DFT results

Sr2CaV2O8 (Cm) / HSE06 / mixing energy relative to Ca3V2O8 and Sr3V2O8 in the C2/m structure 6.778 meV/atom